Crystal, Space group, Theory, Bulk modulus [GPa]
Ni2TiSi2O8, C2/m, r2SCAN+U, 195
MgFeO2, Pmma, r2SCAN+U, 169
PbCu2O2, C2/c, PBEsol, 60
PdZrO4, P2/c, r2SCAN, 191
Ge3Se5, P-3m1, r2SCAN, 29
Bi3Sb2Br15, Cmc2_1, r2SCAN+rVV10, 14
B5Se2S3, R-3m, r2SCAN+rVV10, 56
MgV2Si4O10(OH)F, P1, r2SCAN+U, 60
Cr2RhPt2, I4/mmm, r2SCAN, 207
NdSc(BO3)2, R-3, r2SCAN, 152
BaAuC6, Pmm2, r2SCAN+rVV10, 104
Li8Cd2As2Se3, R-3m, r2SCAN+rVV10, 41
GaTi2VO8, Pc, r2SCAN+rVV10, 219
NaTi2Ta2N5, C2/m, PBEsol, 248
GeMoO5, P4/n, r2SCAN, 42
FeRh2O4, I4_1/amd, r2SCAN+U, 196
La2NiOsO6, P2_1/c, r2SCAN, 170
Zr5Ge3Te, P2_1/c, r2SCAN, 119
Cu6AuGa3Al4O14, R3, r2SCAN, 182
TaW6Pt, P4/nmm, r2SCAN, 297
Al3SbAs2, Imm2, r2SCAN+rVV10, 70
TaMnSb, I4/mmm, r2SCAN, 98
Sr2Th3Sn3C, P6_3/mcm, r2SCAN, 62
Na2ZrSe2, P-3m1, r2SCAN+rVV10, 30
YGe3, P63/mcm, r2SCAN, 55
CsGdF4, Pmma, r2SCAN, 41
Li2CdSnTe4, I-42m, r2SCAN+rVV10, 29
AgIrO3, P-1, r2SCAN, 95
CuCoO2, P4_2/mmc, r2SCAN+U, 150
LiH2AsO4, C2/m, r2SCAN+D4, 76
Ti4Ni2Pt3, Cmmm, r2SCAN, 204
CaScGe, P4/nmm, r2SCAN, 53